Calculations on HCOOH* dissociation to CHOH* + O* at the (100) surface of rhodium with rev-vdW-DF2 yield an oxygen-carbon distance in the activated complex (bond being broken) of 1.99 Å, a modulus of the imaginary harmonic frequency of the transition structure on a rigid slab of 358 cm⁻¹, a Q_ads^TS (Bader, net) of -0.55 e and a zero-point energy correction to the forward activation energy of -0.05 eV.